Calculated properties

Calculations on a Br substitutional on Se (Br$_{\mathrm{Se}}$) (site 2 of 2) in ordered As$_{2}$Se$_{0.5}$S$_{0.5}$ (P3m1) (1/6 substitution) with DFT-PBEsol (remark: doubtful) yield an electronic DOS in a window of about ±0.4 eV centered on the Fermi energy of 0.337 states/eV per atom.
With DFT-HSE06, we obtain for a 2D slab of Sn$_{3}$SSe$_{5}$ (Cm) (4-layer slab) (remark: doubtful) an electron affinity (EA) of 5.00 eV.
With DFT-PBE, we obtain for neutral Nb on the Mo site (Nb$_{\mathrm{Mo}}$) in NbMoN$_{2}$ (Pmm2) (32 atoms per supercell) an electronic DOS in a window of about ±0.4 eV centered on the Fermi energy of 0.376 states/eV per atom.
Calculations on a neutral C interstitial in TiNbAlC (P-3m1) (32-atom cell, from the pure elements) with DFT-r2SCAN yield a formation energy E$_{f}$ of 1.44 eV.
Calculations on Zr$_{2}$TiSnO$_{8}$ (I-4m2) with DFT-r2SCAN (remark: doubtful) yield a directional harmonic mean hole mass ⟨1/m$_{h}$*⟩⁻¹ of 2.946 mₑ.
With HSE06@PBE, we obtain for In$_{2}$Ga$_{2}$AlP$_{5}$ (Cm) a computed band-gap energy of 2.15 eV.
Calculations on a (100) slab of epsilon-Cu$_{3}$Sn (Pmmn) (6.4 Å thick) with DFT-PBEsol yield a work function Φ of 4.67 eV.
Calculations on CoNiB (Fmmm) with PET-OMat-S (machine-learned potential) yield a V/N of 8.6 A^3/atom.
With HSE06@PBE, we obtain for a (010) slab of Ge$_{2}$N$_{2}$O (Cmc2$_{1}$) (5.8 Å thick) an E$_{vac}$ − E$_{VBM}$ of 7.28 eV.
With DFT (LDA), we obtain for a Cl substitutional on Se (Cl$_{\mathrm{Se}}$) in zinc-blende HgSe (1/16 substitution) a computed HOMO-LUMO energy gap ΔE$_{HL}$ of 0.000 eV.
With vdW-DF-cx, we obtain for a (001) slab of MoCr$_{2}$Si$_{6}$ (C222) (12.9 Å thick) (remark: doubtful: it includes the strain energy of another functional's geometry) a surface energy per unit area of 2.33 J/m².
Calculations on a (110) slab of chalcopyrite CdGeAs$_{2}$ (8.4 Å thick) with DFT-r2SCAN yield a surface energy per unit area of 0.57 J/m².